Simulation summary

When the (001) facet of Y2LuScO6 (yttrium lutetium scandium oxide) (P2_1/c) (film 8.6 angstroms in thickness) is calculated with r2SCAN, the conduction band minimum below the vacuum level is 2.3 eV.

Experiment gives In2O3 (Ia-3) an electron affinity of 4.5 eV. We ran r2SCAN on the (001) surface of In2O3 (C2/m) (19.8 Å film) and found that its conduction band minimum below the vacuum level is 5.4 eV.

When an atomically thin sheet of Te2SeO7 (Pmn2_1) (1L) is calculated with HSE06+D3(BJ), the conduction band minimum below the vacuum level is 4.6 eV.

When an atomically thin sheet of TaMoReSe6 (tantalum molybdenum rhenium selenide) (Cm) (3 monolayers) is calculated with rVV10 (remark: doubtful), the conduction band minimum below the vacuum level is 4.4 eV.